Task: estimate the r2SCAN+rVV10 result for the etch step (*O)3Si(OH) + HF(g) + HF(g) → (*O)3SiF + HF(g) + H2O(g) (HF replacing OH, with a second HF as the proton's relay) on α-quartz SiO2(10-10) with 7.6 vicinal silanols per nm² (1.31 nm² cell).
Answer: length of the new Si-F bond in the product 1.58 Å

Q: What does r2SCAN+rVV10 give for the etch step (*Si)2(*SiH)SiF + HF(g) + H2O(g) → (*Si)(*SiH)SiF2 + *SiH + H2O(g) (HF breaking the Si-Si back bond, with H2O as the proton's relay; biaxially strained by -2%) on Si(100)-(2×1):H with one H per dimer atom (lateral cell size: 1.14 nm²)?
A: The length of the new Si-F bond in the product is 1.60 Å and the length of the new Si-H bond in the product is 1.49 Å.